Calculations on the reaction O-SiHCl2* + H2O2 → O-SiCl2(OH)* + H2O (oxidant's insertion; following O-H* + SiHCl3 → O-SiHCl2* + HCl; the grafted Si is bonded to one O of the surface) on (101)-oriented alpha-cristobalite SiO₂ with a silanol number of 4.9 OH/nm2 (all single silanols) (1.63 nm² surface cell) with rev-vdW-DF2//r2SCAN+rVV10 (remark: not checked against measurements) yield an adsorption energy prior to reaction (negative values indicate binding) of -0.66 eV, a ΔE from infinitely separated reactants to infinitely separated products of -4.64 eV, a pre-desorption reaction energy E_rxn (vs. separated reactants) of -4.77 eV and a ΔE for desorption of the volatile product of 0.13 eV.